the RPA on formation and cohesion (on r2SCAN's orbitals) gives ZrTiN [No. 59] a cohesive energy by the RPA of 6.33 eV per atom.